- an extra Sn atom in amorphous La2O3, charge +4, mean over cells' lowest sites: r2SCAN meta-GGA (remark: this method missed its lab check; a learned potential made the glass) nearest-neighbor distance of Sn 1.99 Å
- C1 Si1 (P6_3mc), Sn_Si at the Si core of the vacancy-type Frank partial dislocation, 4H polytype, Burgers vector 1/4[0001], line along ⟨11-20⟩, fault plane (0001), lowest core structure found, one defect per 12.3 Å of line: r2SCAN meta-GGA dNN(Sn) at the dislocation core, q = 0 2.14 Å, Löwdin charge on Sn at the dislocation core in charge state 0 1.02 e, lowest-energy site to core center distance (q = 0) 2.0 Å, percentage excess in Voronoi volume, in the pristine core, at its preferred site in charge state 0 13.7 %